Computed values

1. HfO₈Ti₂Zr (space group #47): SevenNet-0 (machine-learned potential) (remark: doubtful: the cell and its end members may not have kept one structure) HfTiO₄–ZrTiO₄ mixing energy (Pmmm endmembers as reference) 0.679 meV atom⁻¹